DFT results

We ran PBEsol ΔSCF on r2SCAN+rVV10 geometries on a Si atom (in C2H7O3Si; bonded to 3 O, and to O of the surface) of the adsorbed product of the step O-Si(OMe)3* + H2O → O-Si(OH)(OMe)2* + MeOH (earlier: Si(OMe)4 binds at O-H and loses OMe as MeOH) on amorphous SiO2 surface with OH at an areal density of 4.1 nm⁻² (surface concentration Γ = 0.69 nm⁻²) (remark: not checked against measurements; one small patch, and a learned potential made the glass; the surface is metastable, as it has a lower form; the product may have lower forms) and found that its core-level Si 2p3/2 binding-energy shift (relative to Si bonded to 4 O in gaseous Si(OMe)4) is 0.38 eV.
We ran rev-vdW-DF2//r2SCAN+rVV10 on the reaction Mg(C5H5)2(g) + NH2* → NH(MgC5H5)* + C5H6(g) (exchange with a surface group; the two bonds swap partners) at a surface Ga atom on otherwise unpassivated Al0.25Ga0.75N(10-10) surface (with an H-terminated N neighbour, 1.29 nm² supercell) (remark: not checked against measurements; a higher saddle may lie on the way; crowded by its periodic images; one random arrangement of the alloy; the saddle covers only a later part of the step; the saddle covers only part of the step) and found that its ΔE‡_rev (adsorbed products) is 0.63 eV.
When a single Ta adatom on monolayer 1T-ZrS2 is calculated with r2SCAN+rVV10 (remark: this method missed its lab check on barriers; may depend on the cell and k-mesh), the ΔE_hop, easy direction is 1.111 eV.
When an N atom (in C8H25N4Sn; bonded to 2 C and Sn, and to Hf of the surface) of reacted Sn(NMe2)4 (turned into C8H25N4Sn (with H from the slab, on Hf and O)) on hydroxyl-covered monoclinic HfO2(001) with a bridging OH density of 7.6 × 10¹⁴ cm⁻² (surface concentration Γ = 0.95 nm⁻²) is calculated with PBEsol ΔSCF on r2SCAN+rVV10 geometries (remark: its lab check passed, but had no case like this; other products may be lower), the N 1s binding energy (referenced to the vacuum level of the adsorbate-free surface, calibrated to one measured line) is 403.42 eV.
We ran r2SCAN on r2SCAN+rVV10 geometries on a C atom (bonded to 2 F, and to 2 Mo of the surface) of intact adsorbed CF2 on (110) surface of molybdenum with a 2×1 superstructure of oxygen in threefold hollows at half-monolayer coverage (surface concentration Γ = 0.89 nm⁻²) and found that its ground-state Bader charge of C is 0.61 e, its q_Bader(C) with the core hole (hole charge included) is 0.08 e and its number of electrons gained by the adsorbate on core-hole formation from Bader analysis, which overestimates the charge transfer is 0.98.
We ran r2SCAN+rVV10 on O3* on bixbyite In2O3(111) fluorinated to 10.1 F per nm² (not dissociated, surface concentration 0.56E14 cm-2) (remark: one of several forms of this termination) and found that its shortest adsorbate–surface O–In distance is 2.39 Å and its largest change in O–O bond distance upon adsorption is 0.043 Å.
When interstitial Si in beta-Ga2O3 in C2/m (charge +4) is calculated with HSE06 hybrid DFT (remark: rough, as a distortion around the defect is nearly unstable), the radial force constant of the shortest Si–O pair is 24.4 eV/Å² and the radial force constant k_r between Si and each of the 2nd to 4th closest neighbouring O atoms is 20.1 eV/Å².
When Ru(acac)2(CO)2 adsorbed on Ru(0001) precovered with 5.7 CO per nm² (1.59 nm² cell, acac: acetylacetonate) is calculated with r2SCAN+rVV10//rev-vdW-DF2 (remark: the same calculation in rev-vdW-DF2 missed its lab check on clean surfaces), the E_ads (negative if bound) is -3.55 eV and the ΔE_ads relative to the clean surface (positive = weaker adsorption) is 0.15 eV.
We ran HSE06 ΔSCF on r2SCAN+rVV10 geometries on an N atom (in a molecule with no bond to the surface; bonded to 2 C and Si; one of 2 alike) of intact adsorbed SiH2(NEt2)2 on hydroxylated α-Al2O3(0001) surface with 15.3 bridging OH groups per nm² (surface concentration Γ = 0.73 nm⁻²) (remark: its lab check passed, but had no case like this) and found that its N 1s binding energy (referenced to the vacuum level of the adsorbate-free surface, calibrated to one measured line) is 402.71 eV.
We ran HSE06 (partly with r2SCAN force constants) + T-matrix and Boltzmann transport on the point defect Gd_In in zinc blende AsIn in #216 (neutral defects at 1e20 cm⁻³) (remark: the same calculation in r2SCAN missed its lab check) and found that its 200 K lattice thermal conductivity is 19.2 W/m-K, its 400 K lattice thermal conductivity is 10.7 W/m-K and its 600 K lattice thermal conductivity is 7.45 W/m-K.
When a free-standing (211) film of 5 cation layers cut from antipolar orthorhombic (Pbca) ZrO2 (indexed on a 10.1 × 5.3 × 5.1 Å cell, with 4 × (O replaced by NH) on each face per 91 Å² cell) is calculated with r2SCAN+rVV10 (remark: not checked against measurements; sensitive to the arrangement of H; the k-mesh can miss a band edge), the average ionization potential of the two surfaces is 5.74 eV, the average electron affinity (EA) of the top and bottom surfaces is 2.20 eV and the calculated band-gap energy (counting any surface states) is 3.55 eV.
When an In atom (bonded to 6 O; 3.36 Å from the defect) at an O vacancy holding one H (charge -1; as H on metal; the missing O was bonded to 1 In, 1 Ga and 2 Zn; nearest metals Zn at 1.8 Å, Zn at 1.9 Å, Ga at 2.1 Å, In at 2.4 Å and In at 3.4 Å) in a-In–Ga–Zn–O with cation ratio In:Ga:Zn = 2:3:1 is calculated with r2SCAN meta-GGA (remark: such values missed their lab check, which had only other elements; a learned potential made the glass; metals trap two of the electrons, and in HSE06 such forms are almost never as stable as charge +1), the QCC C_Q for In-115 is 173 MHz and the asymmetry η_Q of the quadrupole coupling tensor is 0.71.
We ran r2SCAN on r2SCAN+rVV10 geometries on a Cl atom (in Cl4W; bonded to W, and to Ir of the surface; one of 3 alike) of the adsorbed product of the step WCl5 → WCl4* + Cl* on adsorbate-free Ir(111) (surface concentration Γ = 0.98 nm⁻²) (remark: the product may have lower forms) and found that its ground-state Bader charge of Cl is -0.46 e, its q_Bader(Cl) with the core hole (hole charge included) is 0.00 e, its number of electrons gained by the adsorbate on core-hole formation from Bader analysis, which overestimates the charge transfer is 0.73 and its full span of initial-state Cl 2p3/2 XPS shifts within the set of like atoms (highest − lowest) is 0.20 eV.
We ran r2SCAN meta-GGA on N on O's site next to Si on La's site in hexagonal La2O3 in P-3m1 (charge +2, on the O site with 4 La at 2.37 to 2.45 Å) (remark: such values missed their lab check) and found that its ΔE_B(O 1s) w.r.t. perfect bulk (initial-state approx., 1 atom, 2.1 Å from defect center) is 0.86 eV, its ΔE_B(O 1s) w.r.t. perfect bulk (initial-state approx., 1 atom, 2.2 Å from defect center) is 2.06 eV, its ΔE_B(O 1s) w.r.t. perfect bulk (initial-state approx., 1 atom, 2.5 Å from defect center) is 0.65 eV, its ΔE_B(O 1s) w.r.t. perfect bulk (initial-state approx., 1 atom, 2.6 Å from defect center) is 0.79 eV, its ΔE_B(O 1s) w.r.t. perfect bulk (initial-state approx., 1 atom, 3.2 Å from defect center) is -0.20 eV and its ΔE_B(O 1s) w.r.t. perfect bulk (initial-state approx., 1 atom, 3.5 Å from defect center) is 0.29 eV.
We ran ωB97M-V//r2SCAN+rVV10 on the reaction Cd* + CO(g) → Cd(CO)* at a top Cd atom (originally bonded to 7 F) on CdF2(111) (simulation cell with a 1.50 nm² cross-section parallel to the surface) (remark: not checked against measurements) and found that its ligand uptake energy (negative = exothermic) is -0.32 eV.
We ran r2SCAN meta-GGA on B on Si's site next to B on Si's site in 4H-SiC in P63mc (4H polytype, charge 0, C1 symmetry, local vibrational mode: the 2nd highest of 4, mostly of atoms other than the defect's B and B, in a phonon gap) (remark: its lab check passed, but had no case like this) and found that its harmonic frequency is 718 1/cm and its harmonic wavenumber ω for the doubly ¹⁰B-substituted defect (¹¹B₂ → ¹⁰B₂) is 719 1/cm.